According to r2SCAN, Ti<sub>2</sub>CP in P6<sub>3</sub>/mmc, no. 194 has a N(E) within ~0.2 eV of E<sub>F</sub> of 0.542 states/eV per atom. According to PBEsol, K<sub>3</sub>OCl in P4/mbm, no. 127 (on the lattice of K3OBr) has a theoretical bandgap energy of 1.02 eV.